According to rev-vdW-DF2, Ru(dmpd)2 adsorbed on Ru(0001) precovered with 10.1 H per nm² (1.59 nm² cell, dmpd: 2,4-dimethylpentadienyl) (remark: the search may have missed a lower arrangement of the layer) has a longest ruthenium-carbon bond length in the adsorbate of 2.50 Å and an intra-adsorbate C–H bond length of 1.14 Å.